Calculated properties

We ran DFT-r2SCAN on tetragonal Y3Au2In (P4/mmm, tetragonal) and found that its color coordinate L* is 75, its CIE 1976 a* coordinate is 1, its CIELAB b* is 1 and its colour coordinate C* (CIELAB) is 1.
We ran DFT-r2SCAN on orthorhombic CoPS (cobalt phosphosulfide) (Pca21, orthorhombic) and found that its electron density-of-states effective mass is 3.9 m_0, its effective DOS Nc (T = 300 K) is 1.9e+20 cm^-3, its energy distance from the lowest conduction band to the next is 0.02 eV, its hole effective mass mh* is 0.61 m_0, its mdh* is 2.8 m_0 and its 300 K effective density of valence-band states NV is 1.2e+20 cm^-3.